Computed values

When one Na atom on free-standing monolayer 1H-MoS2 with two S vacancies, one in each face and as close as they can be, at 4% biaxial tension is calculated with rev-vdW-DF2 on r2SCAN+rVV10 geometries (remark: the same calculation in r2SCAN+rVV10 missed its lab check; the highest hop lies on one face, not in the crossing), the transition-state energy for penetration relative to the free atom is 0.86 eV and the transition-state energy of through-layer migration, adatom on the pristine layer as reference is 2.65 eV.

When a single chlorine atom on a pristine suspended single-layer 1H-WSe2 membrane is calculated with r2SCAN+rVV10 (remark: r2SCAN+rVV10 missed the one such barrier measured; bonds of the sheet break open; new bonds form within the sheet), the transition-state energy for permeation relative to the free atom is 5.74 eV and the energy at the penetration saddle point, ½ Cl2 reference is 7.02 eV.

When one S atom on isolated graphene with one C6 ring removed and the dangling bonds of its 6 rim carbons each saturated by one H is calculated with RPBE-D3(0) on r2SCAN+rVV10 geometries (remark: r2SCAN+rVV10 missed the one such barrier measured; partly strain, at r2SCAN+rVV10's lattice constant), the transition-state energy for permeation relative to the free atom is -0.41 eV and the relative energy of the penetration transition state, pristine-sheet adatom reference is 0.20 eV.

When single Re atom on suspended h-BN monolayer with a tetravacancy centred on one N whose 6 edge atoms are each terminated by one H is calculated with HSE06+rVV10 on r2SCAN+rVV10 geometries (remark: the same calculation in r2SCAN+rVV10 missed its lab check), the transition-state energy for penetration relative to the free atom is 1.37 eV and the transition-state energy of through-layer migration, adatom on the pristine layer as reference is 1.58 eV.

We ran HSE06-D3(BJ) on r2SCAN+rVV10 geometries on one C atom on free-standing graphene with a divacancy whose 4 rim atoms are replaced by N (remark: r2SCAN+rVV10 missed the one such barrier measured; changing places with one of the sheet's atoms may be far easier; partly strain, at r2SCAN+rVV10's lattice constant) and found that its transition-state energy for permeation relative to the free atom is -5.30 eV and its relative energy of the penetration transition state, pristine-sheet adatom reference is -4.33 eV.

When one H atom on free-standing graphene with a single C vacancy whose 3 rim atoms are replaced by N is calculated with r2SCAN+rVV10 (remark: not checked against measurements; roughly relaxed, and needn't be a minimum or a saddle), the energy of the atom held in the neck of the largest channel, relative to the free atom is -4.62 eV.

When one S atom on free-standing monolayer 1H-MoS2 with two S vacancies, one in each face and as close as they can be is calculated with RPBE-D3(0) on r2SCAN+rVV10 geometries (remark: r2SCAN+rVV10 missed the one such barrier measured; bonds of the sheet break open; changing places with one of the sheet's atoms may be far easier; partly strain, at r2SCAN+rVV10's lattice constant), the transition-state energy for permeation relative to the free atom is -2.85 eV and the relative energy of the penetration transition state, pristine-sheet adatom reference is -0.82 eV.